Computed values

When PtMo3Se8 [R-3] is calculated with v2-sregTM, the net magnetic moment is 0.3 μB per atom.

When WMnBaO6 [P312] (+2% uniaxial strain parallel to [11-20]) is calculated with PBEsol+U+SOC, the net magnetic moment is 0.3 μB per atom.

When SnMnSr2O6 [I4/m] (+2.4% biaxial strain parallel to (001), zero out-of-plane strain) is calculated with AK13, the net magnetic moment is 0.3 μB per atom.

We ran GGA-PBEsol on PtMn3C [P-4m2] and found that its net magnetic moment is 0.0 μB per atom.

When AuO2F6 [P-1] is calculated with PBEsol+SOC, the net magnetic moment is 0.1 μB per atom.

We ran HSE12s on VTe2 [P63mc] and found that its net magnetic moment is 0.5 μB per atom.

When TiN [P-6m2] is calculated with GGA-PBEsol (remark: doubtful), the net magnetic moment is 0.2 μB per atom.

When VGeO4 [I-4] is calculated with GGA-PBEsol, the net magnetic moment is 0.2 μB per atom.

We ran MN15-L on ordered LaCr2Si0.5Ge1.5C [I4mm] and found that its net magnetic moment is 0.8 μB per atom.

When Ni2Co2Ru [R-3m] (+0.8% biaxial strain parallel to (0001)) is calculated with HISS, the net magnetic moment is 1.5 μB per atom.

When ordered KVBr2.5Cl0.5 [Amm2] (constrained to the Rb2V2Br5Cl lattice) is calculated with HSE06, the net magnetic moment is 0.6 μB per atom.

When TiMnMo [Imma] is calculated with r²SCAN (remark: doubtful), the net magnetic moment is 0.4 μB per atom.